Calculated properties

Task: estimate the Boltzmann equation in r2SCAN, with Sc's mass set to 114.8 result for scandium carbodiimide (Sc2(CN2)3) (space group R-3c, no. 167) (temperature: 300, mass of: Sc, mass: 114.8).
Answer: average lattice thermal conductivity at 300 K (BTE, r2SCAN) with the atomic mass of one element changed 4.39 W/(m K), largest eigenvalue of κ_lat (r2SCAN, phonon BTE, T = 300 K, one element's mass altered) 6.03 W/(m K), r2SCAN BTE phonon thermal conductivity κ_ph in the direction of poorest heat conduction at 300 K, with one element assigned a different mass 3.57 W/(m K), κ_lat anisotropy ratio (max/min) at 300 K from the r2SCAN phonon BTE with mass substitution on a single element 1.69, direction-averaged κ_L at 300 K without isotope scattering (r2SCAN phonon BTE, modified atomic mass for one element) 4.39 W/(m K) and average frequency-normalised phonon broadening at 300 K from Boltzmann transport in r2SCAN with a modified mass for one element 2.36 %

Task: estimate the r2SCAN+rVV10 result for Zr3ON (space group R-3, no. 148).
Answer: ρ 7.04 g/cm3, energy relative to competing phases 35 meV atom⁻¹, cohesive energy E_c 7.11 eV/atom and D(E_F) 0.49 per eV per atom

Q: What does DFT (r2SCAN) give for Mn8Rh (space group I4/mmm, no. 139)?
A: The G is 51 GPa and the E-modulus is 129 GPa.

Q: What does DFT (r2SCAN) give for MgAl2Te2S2 (space group R-3m, no. 166)?
A: The electronic part of the relative permittivity at the r²SCAN level is 5.66.

Q: What does MPB, on r2SCAN with the gap of HSE06 give for SrLa2WO7 (space group P21/c)?
A: The shortest wavelength with anomalous dispersion in a waveguide is 627 nm.

Q: What does r2SCAN+rVV10 give for Nb2Pd3Se8 (space group Pbam, no. 55)?
A: The calculated band-gap energy is 0.6 eV.

Experiment gives GaAs0.5P0.5 (alloy, F-43m) a smallest direct gap of 2.04 eV (polycrystal, 1e+17 carriers per cm³, 300 K, electroreflectance).
Q: What does hybrid DFT (HSE06) give for CuPt-ordered GaAs0.5P0.5 (space group R3m, no. 160)?
A: The calculated minimum vertical gap between the valence and conduction bands is 1.86 eV.

Q: What does r2SCAN+rVV10 give for BaYCuS3 (space group Cmcm, no. 63)?
A: The magnetization M is 0.0 Bohr magnetons per atom.

Task: estimate the DFT (r2SCAN) result for Ti2Mn (space group I4/mmm, no. 139).
Answer: V/N 15 Å3/atom

Task: estimate the Boltzmann equation in r2SCAN+rVV10 result for ordered Hg0.5Cd0.5Te0.5Se0.5 (space group R3m, no. 160).
Answer: fraction of the phonon thermal conductivity carried by interband tunneling at 300 K (r2SCAN BTE) 9.03 % and mean phonon Γ/ω at 300 K (r2SCAN BTE) 7.19 %

Task: estimate the DFT (r2SCAN) result for the (103) surface of Li3ZnAl2 (space group I41/amd).
Answer: work function 3.0 eV

Q: What does perturbation theory (r2SCAN) give for NaInSn2 (space group P2_12_12_1, no. 19) (temperature: 300, bands: hse06, carriers: electrons, doping: 19)?
A: The ion-clamped dielectric constant passed to AMSET is 21.1.